DFT results

The reaction O-H* + O-Fe(C5H5)* → (O)2Fe* + CpH (later ligand exchange; following O-H* + FeCp2 → O-Fe(C5H5)* + CpH; the grafted Fe is bonded to one O and one OH of the surface) on amorphous SiO2 with 4.1 OH per nm² (1.45 nm² cell) was studied in r²SCAN+rVV10 (remark: a structure isn't fully relaxed; one patch of a glass that a learned potential made), where its zero-point correction to the activation barrier equals -0.09 eV.